[PBE0-D3(BJ)] gas-phase reaction Te(OtBu)2 → Te(OtBu) + OtBu: Te-O distance to the leaving ligand in the reactant = 1.945 Å, total Wiberg-Mayer bond order to the leaving ligand = 0.82, relaxed force constant of the bond that breaks = 317 N/m, Bader charge on the leaving ligand in the reactant = -0.56 e, electronic dissociation energy to unrelaxed fragments = 258 kJ/mol